Calculated properties

1. Ba2TaSnO6 (barium tantalum tin oxide) [#123], +4.5% biaxial strain in the (001) plane: DFT-PBEsol mean in-plane stress (negative in compression) 11.65 GPa
2. Hf8O13 (hafnium oxide) [#148], +1.6% biaxial strain in the (10-10) plane, other dimensions held: DFT-PBE mean in-plane stress (negative in compression) 5.185 GPa
3. intermetallic PtSn4 [#68], +1.5% biaxial strain in the (001) plane: rev-vdW-DF2 mean in-plane stress (negative in compression) 1.646 GPa
4. BaPbZr2O6 (barium lead zirconium oxide) [#25], +3% biaxial strain in the (001) plane: DFT-r2SCAN mean in-plane stress (negative in compression) 7.891 GPa
5. Hg2Sb2Te5 [#164], +2% biaxial strain in the (0001) plane, other dimensions held: PBE+D3(BJ) mean in-plane stress (negative in compression) 2.061 GPa
6. γ-NOTa, +1.6% biaxial strain in the (001) plane: DFT-r2SCAN mean in-plane stress (negative in compression) 7.622 GPa
7. corundum-type Mg4O9Ta2, +3% biaxial strain in the (11-20) plane, other dimensions held: DFT-r2SCAN mean in-plane stress (negative in compression) 10.04 GPa
8. Si2CN4 [Aea2], +2.4% biaxial strain in the (001) plane: DFT-PBEsol mean in-plane stress (negative in compression) 9.463 GPa
9. Ga2Ge2Te5 [#164], -1% biaxial strain in the (0001) plane: DFT (LDA) mean in-plane stress (negative in compression) -0.957 GPa
10. Ge3N8Si3 [#174], +1.5% biaxial strain in the (0001) plane: DFT-PBEsol mean in-plane stress (negative in compression) 6.827 GPa
11. SrCu2O3 (strontium copper oxide) [#65], -1% biaxial strain in the (001) plane: DFT-PBE (remark: doubtful) mean in-plane stress (negative in compression) -4.026 GPa
12. FeTi2S4 [C2/m], +3% biaxial strain in the (001) plane, other dimensions held: DFT-PBEsol mean in-plane stress (negative in compression) 7.671 GPa
13. Cd2TiSnO6 [R3], +1.6% biaxial strain in the (0001) plane: DFT-r2SCAN mean in-plane stress (negative in compression) 5.131 GPa
14. Li2MnFeO4 (lithium manganese iron oxide) [#3], -1.5% biaxial strain in the (001) plane: DFT-PBE (remark: doubtful) mean in-plane stress (negative in compression) -3.312 GPa
15. WMoO6 (tungsten molybdenum oxide) [#74], +3% biaxial strain in the (001) plane, other dimensions held: DFT-r2SCAN mean in-plane stress (negative in compression) 13.82 GPa
16. zuktamrurite (iron diphosphide), +3% biaxial strain in the (001) plane: DFT-PBEsol mean in-plane stress (negative in compression) 14.11 GPa
17. Ba2Zr2N3F3 [P4mm], -1.5% biaxial strain in the (001) plane, other dimensions held: DFT-PBE mean in-plane stress (negative in compression) -3.545 GPa
18. intermetallic Ag11CuSn4 [#25], +1.2% biaxial strain in the (001) plane: DFT-PBE mean in-plane stress (negative in compression) 1.171 GPa
19. Cu2HgSe4Si [#82], -1.6% biaxial strain in the (001) plane: DFT-PBE (remark: doubtful) mean in-plane stress (negative in compression) -1.111 GPa
20. ScIn2GaO6 (scandium indium gallium oxide) [#146], +3% biaxial strain in the (10-10) plane: DFT-PBEsol mean in-plane stress (negative in compression) 7.397 GPa
21. alpha-gallium nitride, +3% biaxial strain in the (11-20) plane, other dimensions held: DFT-PBEsol (remark: doubtful) mean in-plane stress (negative in compression) 11.91 GPa
22. Ge7Si9 [#6], +2.4% biaxial strain in the (010) plane: DFT-PBEsol mean in-plane stress (negative in compression) 4.239 GPa
23. IrCu2 [I4/mmm], -1% biaxial strain in the (110) plane: DFT-PBEsol (remark: doubtful) mean in-plane stress (negative in compression) -2.841 GPa
24. m-hafnium oxide, -3% biaxial strain in the (001) plane: DFT-PBEsol mean in-plane stress (negative in compression) -13.26 GPa